Calculated properties

Q: What does DFT-r2SCAN give for Sc$_{5}$Co$_{2}$AuIn$_{2}$ (space group P4/mbm)?
A: The density of states at the Fermi level with spin-orbit coupling is 0.54 per eV per atom.

Q: What does DFT-r2SCAN give for Pt$_{6}$GaSn (space group P4/mmm)?
A: The plasma frequency is 2.71 eV, the Fermi-surface rms average of v$_{F}$ is 3.01 ×10⁵ m/s, the product of electrical resistivity ρ and carrier mean free path λ is 21.8 ×10⁻¹⁶ Ω m², the minimum plasma energy ħω_p is 2.63 eV, the ω$_{p}$,max is 2.74 eV and the resistivity–mean free path product along the best axis is 21.2 ×10⁻¹⁶ Ω m².

Task: estimate the r²SCAN+rVV10 shifted to the HSE06 gap result for ordered BaTe$_{0.25}$S$_{0.75}$ (space group Cmmm).
Answer: calculated onset–gap separation (E$_{onset}$ − E$_{gap}$) 0.29 eV, threshold energy for direct absorption of 10 per micrometer 3.16 eV, α$_{dir}$(589 nm) 0.00 per μm and ideal solar cell efficiency η (thickness L = 0.5 μm, direct absorption) 7.5 %

Q: What does DFT-r2SCAN give for K$_{2}$VTe$_{3}$O$_{12}$ (space group R-3m)?
A: The Te 5p electron count per atom (filled states) is 1.2, the VBM-referenced center of mass of the occupied Te 5p partial DOS is -7.34 eV, the O 2p electron count per atom (filled states) is 4.9 and the VBM-referenced center of mass of the occupied O 2p partial DOS is -4.05 eV.